Relaxed structures from a DFT study of the reaction H2 → H* + H* (dissociative adsorption) on bare α-quartz SiO2(0001), closed by siloxane bridges

They can include metastable forms, forms that only their symmetry keeps from distorting, and reference structures, such as a clean host or a free molecule. Many lattices were held, and may come from another functional. Learned potentials proposed many of the starting structures, and made any amorphous part.

A slab (16 H, 77 O and 35 Si atoms), relaxed in r2SCAN+rVV10 with the first 56 atoms held:
128
Lattice="12.8783 0 0 -6.4392 11.153 0 0 0 22.5" pbc="T T F"
O 4.898 0.035 6
H 0.004 0.703 6.009
O 0.299 1.628 6
H 8.283 2.296 6.009
O 8.578 3.221 6
H 3.683 3.89 6.009
O 3.978 4.815 6
H -0.916 5.483 6.009
O -0.621 6.408 6
H 7.363 7.076 6.009
O 7.658 8.001 6
H 2.764 8.669 6.009
O 3.058 9.595 6
H -1.836 10.263 6.009
H 6.634 0.006 6.192
H 2.035 1.599 6.192
H 10.314 3.192 6.192
H 5.714 4.786 6.192
H 1.115 6.379 6.192
H -3.484 7.972 6.192
H 4.794 9.565 6.192
O 7.541 0.274 6.441
O 2.942 1.867 6.441
O -1.658 3.46 6.441
O 6.621 5.053 6.441
O 2.022 6.647 6.441
O -2.578 8.24 6.441
O 5.701 9.833 6.441
Si 4.106 0.968 7.098
Si -0.493 2.562 7.098
Si 7.786 4.155 7.098
Si 3.187 5.748 7.098
Si -1.413 7.341 7.098
Si 6.866 8.935 7.098
Si 2.267 10.528 7.098
O 9.677 0.513 7.697
O 5.077 2.107 7.697
O 0.478 3.7 7.697
O 8.757 5.293 7.697
O 4.157 6.887 7.697
O -0.442 8.48 7.697
O -5.042 10.073 7.697
O -0.869 1.538 8.291
O 7.41 3.131 8.291
O 2.81 4.724 8.291
O -1.789 6.317 8.291
O 6.49 7.911 8.291
O 1.891 9.504 8.291
O -2.709 11.097 8.291
Si 10.744 0.739 8.89
Si 6.144 2.333 8.89
Si 1.545 3.926 8.89
Si -3.054 5.519 8.89
Si 5.225 7.113 8.89
Si 0.625 8.706 8.89
Si -3.974 10.299 8.89
O 10.249 4.068 9.437
O 0.985 7.229 9.413
O -3.545 8.835 9.395
O 6.529 0.872 9.45
O 1.924 2.466 9.462
O 5.695 5.699 9.529
O 4.684 10.441 9.47
O 10.133 1.575 10.122
O 5.57 3.182 10.133
O 0.966 4.758 10.147
O -3.645 6.349 10.135
O 4.615 7.956 10.124
O 0.017 9.524 10.133
O -4.566 11.117 10.143
Si 1.844 1.468 10.72
Si 10.121 3.079 10.697
Si 0.878 6.269 10.694
Si -3.66 7.868 10.67
Si 4.608 9.445 10.73
Si 0.007 11.029 10.707
Si 5.516 4.669 10.768
O 4.016 4.785 11.457
O 8.783 3.228 11.601
O -0.449 6.331 11.631
O 7.874 8.03 11.558
O -2.429 8.252 11.649
O 5.143 0.001 11.671
O 7.71 0.19 11.659
O 0.54 1.562 11.682
O 3.094 1.824 11.685
O -1.516 3.395 11.686
O 2.08 6.758 11.667
O 3.312 9.502 11.711
O 5.842 9.843 11.698
O 6.496 4.919 12.003
Si 3.926 4.663 13.052
Si 8.729 3.022 13.222
Si 7.845 7.778 13.171
Si 7.857 0.308 13.267
Si 0.489 1.419 13.309
Si 3.226 1.937 13.294
Si -1.421 3.49 13.302
Si -0.538 6.215 13.259
Si 2.142 6.748 13.28
Si -2.35 8.326 13.268
Si 3.254 9.366 13.334
Si 5.982 9.851 13.311
Si -1.316 11.014 13.298
O 8.011 6.229 13.486
O 8.92 1.455 13.588
O 4.201 3.188 13.616
O -0.423 4.679 13.711
Si 6.85 5.091 13.7
O 2.588 5.249 13.705
O 5.079 5.686 13.729
O -1.308 9.46 13.714
O -5.886 11.02 13.741
O 7.364 3.537 13.84
O -1.88 6.883 13.808
O 3.235 7.81 13.786
O 6.486 8.391 13.783
O -3.82 8.617 13.846
O 3.818 0.575 13.894
O 6.413 0.597 13.918
O -0.849 2.095 13.871
O 1.771 2.178 13.938
O 9.993 3.777 13.896
O 0.701 7.029 13.914
O 1.919 10.055 13.873
O 4.539 10.078 13.991
H 4.859 6.07 14.591
H 6.694 5.281 15.183

A slab (16 H, 77 O and 35 Si atoms), relaxed in r2SCAN+rVV10 with the first 56 atoms held:
128
Lattice="12.8783 0 0 -6.4392 11.153 0 0 0 22.5" pbc="T T F"
O 4.898 0.035 6
H 0.004 0.703 6.009
O 0.299 1.628 6
H 8.283 2.296 6.009
O 8.578 3.221 6
H 3.683 3.89 6.009
O 3.978 4.815 6
H -0.916 5.483 6.009
O -0.621 6.408 6
H 7.363 7.076 6.009
O 7.658 8.001 6
H 2.764 8.669 6.009
O 3.058 9.595 6
H -1.836 10.263 6.009
H 6.634 0.006 6.192
H 2.035 1.599 6.192
H 10.314 3.192 6.192
H 5.714 4.786 6.192
H 1.115 6.379 6.192
H -3.484 7.972 6.192
H 4.794 9.565 6.192
O 7.541 0.274 6.441
O 2.942 1.867 6.441
O -1.658 3.46 6.441
O 6.621 5.053 6.441
O 2.022 6.647 6.441
O -2.578 8.24 6.441
O 5.701 9.833 6.441
Si 4.106 0.968 7.098
Si -0.493 2.562 7.098
Si 7.786 4.155 7.098
Si 3.187 5.748 7.098
Si -1.413 7.341 7.098
Si 6.866 8.935 7.098
Si 2.267 10.528 7.098
O 9.677 0.513 7.697
O 5.077 2.107 7.697
O 0.478 3.7 7.697
O 8.757 5.293 7.697
O 4.157 6.887 7.697
O -0.442 8.48 7.697
O -5.042 10.073 7.697
O -0.869 1.538 8.291
O 7.41 3.131 8.291
O 2.81 4.724 8.291
O -1.789 6.317 8.291
O 6.49 7.911 8.291
O 1.891 9.504 8.291
O -2.709 11.097 8.291
Si 10.744 0.739 8.89
Si 6.144 2.333 8.89
Si 1.545 3.926 8.89
Si -3.054 5.519 8.89
Si 5.225 7.113 8.89
Si 0.625 8.706 8.89
Si -3.974 10.299 8.89
O 6.531 0.872 9.449
O 10.247 4.068 9.439
O 0.986 7.23 9.418
O -3.533 8.838 9.39
O 1.922 2.465 9.463
O 5.69 5.697 9.526
O 4.681 10.44 9.47
O 10.133 1.575 10.121
O 5.577 3.183 10.137
O 0.965 4.758 10.146
O -3.649 6.351 10.132
O 4.615 7.955 10.124
O 0.017 9.525 10.133
O -4.572 11.115 10.141
Si 1.838 1.465 10.719
Si 10.118 3.078 10.699
Si 0.879 6.267 10.696
Si -3.652 7.871 10.664
Si 4.605 9.444 10.729
Si 0.008 11.03 10.707
Si 5.523 4.672 10.77
O 4.027 4.777 11.469
O 7.881 8.053 11.547
O 8.78 3.223 11.603
O -0.445 6.327 11.637
O -2.419 8.242 11.645
O 5.143 0.003 11.667
O 7.71 0.189 11.661
O 0.533 1.559 11.681
O 3.088 1.816 11.686
O -1.52 3.395 11.687
O 2.085 6.746 11.67
O 3.309 9.499 11.712
O 5.837 9.844 11.697
O 6.509 4.942 11.994
Si 3.931 4.643 13.062
Si 8.723 3.023 13.225
Si 7.858 7.789 13.157
Si 7.854 0.306 13.27
Si 0.481 1.414 13.307
Si 3.219 1.921 13.295
Si -1.426 3.488 13.303
Si -0.533 6.21 13.265
Si 2.15 6.738 13.282
Si -2.341 8.322 13.264
Si 3.252 9.36 13.334
Si 5.981 9.845 13.31
Si -1.317 11.009 13.294
O 8.04 6.238 13.453
O 8.91 1.458 13.596
O 4.198 3.166 13.622
O -0.423 4.672 13.715
Si 6.871 5.111 13.69
O 2.597 5.24 13.712
O -1.294 9.454 13.705
O -5.89 11.015 13.741
O 7.359 3.549 13.838
O 5.092 5.647 13.754
O -1.873 6.882 13.812
O 3.239 7.804 13.785
O 6.494 8.385 13.774
O -3.81 8.628 13.837
O 3.809 0.556 13.889
O 6.408 0.596 13.918
O -0.856 2.09 13.87
O 1.765 2.17 13.939
O 9.989 3.777 13.898
O 0.71 7.017 13.92
O 1.919 10.053 13.874
O 4.539 10.068 13.993
H 4.881 6.016 14.625
H 6.75 5.334 15.172

A slab (16 H, 77 O and 35 Si atoms), relaxed in r2SCAN+rVV10 with the first 56 atoms held:
128
Lattice="12.8783 0 0 -6.4392 11.153 0 0 0 22.5" pbc="T T F"
O 4.898 0.035 6
H 0.004 0.703 6.009
O 0.299 1.628 6
H 8.283 2.296 6.009
O 8.578 3.221 6
H 3.683 3.89 6.009
O 3.978 4.815 6
H -0.916 5.483 6.009
O -0.621 6.408 6
H 7.363 7.076 6.009
O 7.658 8.001 6
H 2.764 8.669 6.009
O 3.058 9.595 6
H -1.836 10.263 6.009
H 6.634 0.006 6.192
H 2.035 1.599 6.192
H 10.314 3.192 6.192
H 5.714 4.786 6.192
H 1.115 6.379 6.192
H -3.484 7.972 6.192
H 4.794 9.565 6.192
O 7.541 0.274 6.441
O 2.942 1.867 6.441
O -1.658 3.46 6.441
O 6.621 5.053 6.441
O 2.022 6.647 6.441
O -2.578 8.24 6.441
O 5.701 9.833 6.441
Si 4.106 0.968 7.098
Si -0.493 2.562 7.098
Si 7.786 4.155 7.098
Si 3.187 5.748 7.098
Si -1.413 7.341 7.098
Si 6.866 8.935 7.098
Si 2.267 10.528 7.098
O 9.677 0.513 7.697
O 5.077 2.107 7.697
O 0.478 3.7 7.697
O 8.757 5.293 7.697
O 4.157 6.887 7.697
O -0.442 8.48 7.697
O -5.042 10.073 7.697
O -0.869 1.538 8.291
O 7.41 3.131 8.291
O 2.81 4.724 8.291
O -1.789 6.317 8.291
O 6.49 7.911 8.291
O 1.891 9.504 8.291
O -2.709 11.097 8.291
Si 10.744 0.739 8.89
Si 6.144 2.333 8.89
Si 1.545 3.926 8.89
Si -3.054 5.519 8.89
Si 5.225 7.113 8.89
Si 0.625 8.706 8.89
Si -3.974 10.299 8.89
O 6.545 0.878 9.452
O 1.945 2.471 9.452
O 10.224 4.064 9.452
O 5.624 5.658 9.453
O 1.025 7.251 9.453
O -3.572 8.845 9.452
O 4.705 10.438 9.452
O 10.154 1.572 10.136
O 5.554 3.165 10.135
O 0.955 4.759 10.136
O -3.644 6.353 10.136
O 4.635 7.946 10.135
O 0.036 9.539 10.136
O -4.563 11.132 10.136
Si 1.863 1.482 10.716
Si 10.141 3.075 10.716
Si 5.541 4.668 10.717
Si 0.942 6.261 10.717
Si -3.656 7.855 10.716
Si 4.622 9.448 10.716
Si 0.023 11.041 10.716
O 7.706 0.248 11.686
O 0.549 1.588 11.664
O 3.107 1.842 11.685
O 8.828 3.182 11.665
O -1.493 3.433 11.684
O 4.227 4.773 11.665
O 6.785 5.024 11.686
O -0.372 6.368 11.665
O 2.187 6.619 11.686
O 7.908 7.966 11.663
O -2.412 8.212 11.686
O 3.308 9.555 11.664
O 5.866 9.807 11.685
O -1.291 11.148 11.664
Si 7.83 0.322 13.302
Si 0.507 1.435 13.29
Si 3.232 1.915 13.301
Si 8.786 3.03 13.291
Si -1.368 3.507 13.3
Si 4.187 4.623 13.29
Si 6.912 5.102 13.302
Si -0.413 6.215 13.291
Si 2.312 6.694 13.301
Si 7.867 7.809 13.288
Si -2.288 8.287 13.302
Si 3.266 9.402 13.29
Si 5.991 9.88 13.301
Si -1.333 10.996 13.29
O 8.862 1.478 13.707
O 4.264 3.071 13.707
O -0.336 4.663 13.705
O 7.948 6.257 13.696
O 3.343 7.851 13.706
O -1.256 9.444 13.706
O -5.855 11.036 13.706
O 3.758 0.498 13.851
O 6.376 0.602 13.932
O -0.841 2.09 13.851
O 1.777 2.195 13.931
O 7.438 3.685 13.853
O 10.057 3.788 13.932
O 2.839 5.277 13.853
O 5.457 5.384 13.93
O -1.76 6.871 13.853
O 0.858 6.974 13.933
O 6.519 8.462 13.852
O -3.742 8.568 13.933
O 1.919 10.058 13.852
O 4.537 10.161 13.932
H 6.682 6.252 16.571
H 7.314 5.921 16.785

A slab (16 H, 77 O and 35 Si atoms), relaxed in r2SCAN+rVV10 with the first 56 atoms held:
128
Lattice="12.8783 0 0 -6.4392 11.153 0 0 0 22.5" pbc="T T F"
O 4.898 0.035 6
H 0.004 0.703 6.009
O 0.299 1.628 6
H 8.283 2.296 6.009
O 8.578 3.221 6
H 3.683 3.89 6.009
O 3.978 4.815 6
H -0.916 5.483 6.009
O -0.621 6.408 6
H 7.363 7.076 6.009
O 7.658 8.001 6
H 2.764 8.669 6.009
O 3.058 9.595 6
H -1.836 10.263 6.009
H 6.634 0.006 6.192
H 2.035 1.599 6.192
H 10.314 3.192 6.192
H 5.714 4.786 6.192
H 1.115 6.379 6.192
H -3.484 7.972 6.192
H 4.794 9.565 6.192
O 7.541 0.274 6.441
O 2.942 1.867 6.441
O -1.658 3.46 6.441
O 6.621 5.053 6.441
O 2.022 6.647 6.441
O -2.578 8.24 6.441
O 5.701 9.833 6.441
Si 4.106 0.968 7.098
Si -0.493 2.562 7.098
Si 7.786 4.155 7.098
Si 3.187 5.748 7.098
Si -1.413 7.341 7.098
Si 6.866 8.935 7.098
Si 2.267 10.528 7.098
O 9.677 0.513 7.697
O 5.077 2.107 7.697
O 0.478 3.7 7.697
O 8.757 5.293 7.697
O 4.157 6.887 7.697
O -0.442 8.48 7.697
O -5.042 10.073 7.697
O -0.869 1.538 8.291
O 7.41 3.131 8.291
O 2.81 4.724 8.291
O -1.789 6.317 8.291
O 6.49 7.911 8.291
O 1.891 9.504 8.291
O -2.709 11.097 8.291
Si 10.744 0.739 8.89
Si 6.144 2.333 8.89
Si 1.545 3.926 8.89
Si -3.054 5.519 8.89
Si 5.225 7.113 8.89
Si 0.625 8.706 8.89
Si -3.974 10.299 8.89
O 10.268 4.067 9.423
O 0.992 7.223 9.384
O -3.634 8.822 9.437
O 6.527 0.874 9.456
O 1.935 2.469 9.45
O 5.714 5.707 9.548
O 4.697 10.445 9.469
O 10.139 1.579 10.124
O 5.494 3.167 10.09
O 4.622 7.962 10.124
O 0.023 9.522 10.139
O 0.983 4.77 10.155
O -3.629 6.337 10.151
O -4.529 11.135 10.151
Si 1.889 1.488 10.722
Si 10.156 3.087 10.69
Si 5.43 4.638 10.733
Si 0.878 6.29 10.682
Si -3.716 7.846 10.713
Si 4.633 9.452 10.731
Si 0.009 11.029 10.713
O 3.914 4.812 11.35
O 7.72 0.211 11.646
O 8.832 3.274 11.606
O -0.47 6.371 11.592
O 7.827 7.862 11.641
O 0.589 1.58 11.686
O 3.14 1.878 11.673
O -1.466 3.393 11.664
O 2.047 6.852 11.663
O -2.509 8.316 11.686
O 3.34 9.528 11.715
O 5.879 9.848 11.691
O -1.285 11.147 11.688
O 6.391 4.707 12.02
Si 3.873 4.841 12.963
Si 8.814 3.042 13.226
Si -0.561 6.265 13.222
Si 7.878 0.351 13.251
Si 0.553 1.453 13.312
Si 3.28 2.073 13.276
Si -1.349 3.517 13.278
Si 2.087 6.851 13.28
Si 7.744 7.693 13.265
Si -2.427 8.347 13.306
Si 3.269 9.434 13.338
Si 6.003 9.9 13.308
Si -1.32 11.061 13.319
O 4.977 6.023 13.382
O 8.987 1.462 13.546
O 4.203 3.376 13.56
O -0.375 4.732 13.665
Si 6.685 4.932 13.671
O 2.525 5.342 13.671
O 7.758 6.163 13.709
O -5.837 11.048 13.736
O -1.918 6.891 13.779
O 3.19 7.889 13.826
O 6.427 8.433 13.824
O -1.435 9.519 13.778
O 6.438 0.618 13.914
O 3.882 0.733 13.911
O -0.783 2.132 13.872
O 1.816 2.254 13.924
O 7.478 3.521 13.903
O 10.075 3.801 13.89
O 0.637 7.136 13.885
O -3.9 8.515 13.919
O 1.926 10.103 13.87
O 4.554 10.165 13.97
H 4.728 6.616 14.108
H 6.022 4.857 14.986

A slab (16 H, 77 O and 35 Si atoms), relaxed in r2SCAN+rVV10 with the first 56 atoms held:
128
Lattice="12.8783 0 0 -6.4392 11.153 0 0 0 22.5" pbc="T T F"
O 4.898 0.035 6
H 0.004 0.703 6.009
O 0.299 1.628 6
H 8.283 2.296 6.009
O 8.578 3.221 6
H 3.683 3.89 6.009
O 3.978 4.815 6
H -0.916 5.483 6.009
O -0.621 6.408 6
H 7.363 7.076 6.009
O 7.658 8.001 6
H 2.764 8.669 6.009
O 3.058 9.595 6
H -1.836 10.263 6.009
H 6.634 0.006 6.192
H 2.035 1.599 6.192
H 10.314 3.192 6.192
H 5.714 4.786 6.192
H 1.115 6.379 6.192
H -3.484 7.972 6.192
H 4.794 9.565 6.192
O 7.541 0.274 6.441
O 2.942 1.867 6.441
O -1.658 3.46 6.441
O 6.621 5.053 6.441
O 2.022 6.647 6.441
O -2.578 8.24 6.441
O 5.701 9.833 6.441
Si 4.106 0.968 7.098
Si -0.493 2.562 7.098
Si 7.786 4.155 7.098
Si 3.187 5.748 7.098
Si -1.413 7.341 7.098
Si 6.866 8.935 7.098
Si 2.267 10.528 7.098
O 9.677 0.513 7.697
O 5.077 2.107 7.697
O 0.478 3.7 7.697
O 8.757 5.293 7.697
O 4.157 6.887 7.697
O -0.442 8.48 7.697
O -5.042 10.073 7.697
O -0.869 1.538 8.291
O 7.41 3.131 8.291
O 2.81 4.724 8.291
O -1.789 6.317 8.291
O 6.49 7.911 8.291
O 1.891 9.504 8.291
O -2.709 11.097 8.291
Si 10.744 0.739 8.89
Si 6.144 2.333 8.89
Si 1.545 3.926 8.89
Si -3.054 5.519 8.89
Si 5.225 7.113 8.89
Si 0.625 8.706 8.89
Si -3.974 10.299 8.89
O 6.531 0.871 9.447
O 10.246 4.068 9.44
O 0.987 7.231 9.421
O -3.527 8.839 9.388
O 1.921 2.465 9.463
O 5.687 5.697 9.526
O 4.681 10.44 9.469
O 10.133 1.575 10.121
O 5.584 3.184 10.14
O 0.962 4.757 10.144
O -3.651 6.352 10.13
O 4.612 7.955 10.123
O 0.017 9.526 10.132
O -4.575 11.114 10.14
Si 1.835 1.463 10.718
Si 10.116 3.078 10.7
Si 0.881 6.266 10.697
Si -3.649 7.872 10.661
Si 4.602 9.444 10.729
Si 0.007 11.03 10.706
Si 5.53 4.674 10.773
O 4.037 4.771 11.48
O 7.885 8.063 11.542
O 8.778 3.221 11.603
O -0.441 6.326 11.64
O -2.413 8.235 11.642
O 5.141 0.004 11.665
O 7.708 0.189 11.662
O 0.529 1.557 11.679
O 3.084 1.812 11.687
O -1.521 3.396 11.688
O 2.09 6.734 11.67
O 3.306 9.499 11.71
O 5.835 9.84 11.697
O 6.518 4.96 11.991
Si 3.938 4.629 13.072
Si 8.72 3.023 13.226
Si 7.867 7.794 13.152
Si 7.852 0.305 13.271
Si 0.476 1.41 13.306
Si 3.213 1.909 13.297
Si -1.428 3.486 13.304
Si -0.528 6.206 13.268
Si 2.157 6.73 13.282
Si -2.334 8.319 13.261
Si 3.251 9.358 13.333
Si 5.981 9.839 13.31
Si -1.317 11.006 13.291
O 8.06 6.242 13.439
O 8.905 1.459 13.599
O 4.196 3.149 13.628
O -0.423 4.668 13.717
Si 6.886 5.122 13.689
O 2.607 5.234 13.719
O -1.283 9.45 13.698
O -5.892 11.012 13.739
O 7.357 3.555 13.837
O 5.104 5.616 13.779
O -1.867 6.881 13.815
O 3.243 7.801 13.78
O 6.5 8.381 13.771
O -3.802 8.634 13.832
O 3.803 0.542 13.887
O 6.405 0.596 13.917
O -0.861 2.086 13.868
O 1.761 2.163 13.939
O 9.987 3.777 13.898
O 0.717 7.009 13.922
O 1.919 10.053 13.874
O 4.539 10.062 13.993
H 4.904 5.955 14.666
H 6.79 5.362 15.173

A slab (16 H, 77 O and 35 Si atoms), relaxed in r2SCAN+rVV10 with the first 56 atoms held:
128
Lattice="12.8783 0 0 -6.4392 11.153 0 0 0 22.5" pbc="T T F"
O 4.898 0.035 6
H 0.004 0.703 6.009
O 0.299 1.628 6
H 8.283 2.296 6.009
O 8.578 3.221 6
H 3.683 3.89 6.009
O 3.978 4.815 6
H -0.916 5.483 6.009
O -0.621 6.408 6
H 7.363 7.076 6.009
O 7.658 8.001 6
H 2.764 8.669 6.009
O 3.058 9.595 6
H -1.836 10.263 6.009
H 6.634 0.006 6.192
H 2.035 1.599 6.192
H 10.314 3.192 6.192
H 5.714 4.786 6.192
H 1.115 6.379 6.192
H -3.484 7.972 6.192
H 4.794 9.565 6.192
O 7.541 0.274 6.441
O 2.942 1.867 6.441
O -1.658 3.46 6.441
O 6.621 5.053 6.441
O 2.022 6.647 6.441
O -2.578 8.24 6.441
O 5.701 9.833 6.441
Si 4.106 0.968 7.098
Si -0.493 2.562 7.098
Si 7.786 4.155 7.098
Si 3.187 5.748 7.098
Si -1.413 7.341 7.098
Si 6.866 8.935 7.098
Si 2.267 10.528 7.098
O 9.677 0.513 7.697
O 5.077 2.107 7.697
O 0.478 3.7 7.697
O 8.757 5.293 7.697
O 4.157 6.887 7.697
O -0.442 8.48 7.697
O -5.042 10.073 7.697
O -0.869 1.538 8.291
O 7.41 3.131 8.291
O 2.81 4.724 8.291
O -1.789 6.317 8.291
O 6.49 7.911 8.291
O 1.891 9.504 8.291
O -2.709 11.097 8.291
Si 10.744 0.739 8.89
Si 6.144 2.333 8.89
Si 1.545 3.926 8.89
Si -3.054 5.519 8.89
Si 5.225 7.113 8.89
Si 0.625 8.706 8.89
Si -3.974 10.299 8.89
O 6.545 0.879 9.454
O 1.945 2.471 9.452
O 10.225 4.065 9.452
O 5.625 5.658 9.453
O 1.025 7.251 9.453
O -3.576 8.845 9.455
O 4.705 10.437 9.45
O 10.154 1.572 10.136
O 5.554 3.166 10.135
O 0.956 4.759 10.136
O -3.646 6.353 10.135
O 4.634 7.946 10.135
O 0.037 9.539 10.136
O -4.563 11.133 10.135
Si 1.863 1.482 10.716
Si 10.141 3.075 10.715
Si 5.54 4.668 10.717
Si 0.943 6.262 10.717
Si -3.66 7.854 10.719
Si 4.622 9.448 10.715
Si 0.022 11.041 10.717
O 7.704 0.248 11.688
O 0.549 1.588 11.665
O 3.107 1.843 11.685
O 8.827 3.181 11.663
O -1.493 3.433 11.684
O 4.226 4.774 11.663
O 6.784 5.027 11.686
O -0.371 6.369 11.665
O 2.186 6.622 11.686
O 7.905 7.962 11.668
O -2.416 8.211 11.688
O 3.306 9.553 11.661
O 5.867 9.808 11.683
O -1.292 11.147 11.664
Si 7.828 0.323 13.304
Si 0.507 1.438 13.291
Si 3.232 1.916 13.3
Si 8.784 3.03 13.289
Si -1.37 3.509 13.3
Si 4.186 4.623 13.289
Si 6.909 5.102 13.301
Si -0.413 6.217 13.291
Si 2.312 6.697 13.302
Si 7.862 7.809 13.294
Si -2.291 8.286 13.304
Si 3.265 9.406 13.287
Si 5.99 9.884 13.299
Si -1.335 10.995 13.29
O 8.86 1.48 13.709
O 4.265 3.072 13.707
O -0.337 4.665 13.705
O 7.944 6.256 13.703
O 3.342 7.855 13.706
O -1.26 9.444 13.707
O -5.855 11.039 13.706
O 7.435 3.684 13.85
O 3.757 0.499 13.851
O 6.374 0.6 13.934
O -0.841 2.093 13.852
O 1.777 2.197 13.931
O 10.054 3.791 13.928
O 2.839 5.28 13.853
O 5.455 5.384 13.931
O -1.76 6.87 13.855
O 0.858 6.976 13.933
O 6.513 8.466 13.851
O -3.744 8.565 13.938
O 1.917 10.058 13.852
O 4.534 10.17 13.924
H 7.457 6.422 16.825
H 6.726 6.541 16.752

A slab (16 H, 77 O and 35 Si atoms), relaxed in r2SCAN+rVV10 with the first 56 atoms held:
128
Lattice="12.8783 0 0 -6.4392 11.153 0 0 0 22.5" pbc="T T F"
O 4.898 0.035 6
H 0.004 0.703 6.009
O 0.299 1.628 6
H 8.283 2.296 6.009
O 8.578 3.221 6
H 3.683 3.89 6.009
O 3.978 4.815 6
H -0.916 5.483 6.009
O -0.621 6.408 6
H 7.363 7.076 6.009
O 7.658 8.001 6
H 2.764 8.669 6.009
O 3.058 9.595 6
H -1.836 10.263 6.009
H 6.634 0.006 6.192
H 2.035 1.599 6.192
H 10.314 3.192 6.192
H 5.714 4.786 6.192
H 1.115 6.379 6.192
H -3.484 7.972 6.192
H 4.794 9.565 6.192
O 7.541 0.274 6.441
O 2.942 1.867 6.441
O -1.658 3.46 6.441
O 6.621 5.053 6.441
O 2.022 6.647 6.441
O -2.578 8.24 6.441
O 5.701 9.833 6.441
Si 4.106 0.968 7.098
Si -0.493 2.562 7.098
Si 7.786 4.155 7.098
Si 3.187 5.748 7.098
Si -1.413 7.341 7.098
Si 6.866 8.935 7.098
Si 2.267 10.528 7.098
O 9.677 0.513 7.697
O 5.077 2.107 7.697
O 0.478 3.7 7.697
O 8.757 5.293 7.697
O 4.157 6.887 7.697
O -0.442 8.48 7.697
O -5.042 10.073 7.697
O -0.869 1.538 8.291
O 7.41 3.131 8.291
O 2.81 4.724 8.291
O -1.789 6.317 8.291
O 6.49 7.911 8.291
O 1.891 9.504 8.291
O -2.709 11.097 8.291
Si 10.744 0.739 8.89
Si 6.144 2.333 8.89
Si 1.545 3.926 8.89
Si -3.054 5.519 8.89
Si 5.225 7.113 8.89
Si 0.625 8.706 8.89
Si -3.974 10.299 8.89
O 6.546 0.878 9.453
O 1.945 2.471 9.452
O 10.224 4.065 9.452
O 5.624 5.657 9.451
O 1.024 7.251 9.453
O -3.571 8.845 9.451
O 4.704 10.438 9.452
O 10.154 1.572 10.136
O 5.551 3.165 10.134
O 0.956 4.759 10.136
O -3.644 6.353 10.135
O 4.635 7.946 10.136
O 0.037 9.539 10.136
O -4.563 11.132 10.136
Si 1.863 1.482 10.716
Si 10.142 3.075 10.716
Si 5.54 4.667 10.715
Si 0.942 6.261 10.717
Si -3.656 7.856 10.715
Si 4.622 9.448 10.716
Si 0.024 11.042 10.717
O 7.707 0.248 11.687
O 0.549 1.588 11.664
O 3.107 1.841 11.685
O 8.829 3.181 11.666
O -1.492 3.434 11.685
O 4.227 4.776 11.663
O 6.785 5.022 11.683
O -0.372 6.367 11.666
O 2.186 6.62 11.686
O 7.908 7.968 11.661
O -2.412 8.212 11.686
O 3.308 9.554 11.665
O 5.866 9.808 11.685
O -1.29 11.148 11.665
Si 7.831 0.321 13.303
Si 0.507 1.435 13.29
Si 3.232 1.915 13.301
Si 8.786 3.029 13.291
Si -1.367 3.507 13.301
Si 4.188 4.623 13.289
Si 6.913 5.101 13.298
Si -0.413 6.215 13.292
Si 2.311 6.694 13.302
Si 7.867 7.809 13.287
Si -2.288 8.287 13.302
Si 3.267 9.402 13.291
Si 5.992 9.88 13.3
Si -1.332 10.996 13.29
O 8.863 1.477 13.708
O 4.264 3.072 13.705
O -0.336 4.663 13.707
O 7.951 6.255 13.691
O 3.343 7.85 13.707
O -1.256 9.444 13.706
O -5.854 11.036 13.706
O 6.518 8.461 13.848
O 3.759 0.498 13.851
O 6.377 0.602 13.932
O -0.84 2.09 13.851
O 1.778 2.195 13.931
O 7.439 3.685 13.853
O 10.057 3.788 13.932
O 2.841 5.278 13.853
O 5.459 5.384 13.928
O -1.76 6.871 13.854
O 0.858 6.974 13.933
O -3.742 8.568 13.932
O 1.919 10.057 13.853
O 4.538 10.16 13.932
H 6.537 6.811 16.421
H 7.214 6.598 16.647
